Simulation summary

HSE06 run on calcite (CaCO3), at a pressure of 8 GPa finished: calculated band gap = 7.25 eV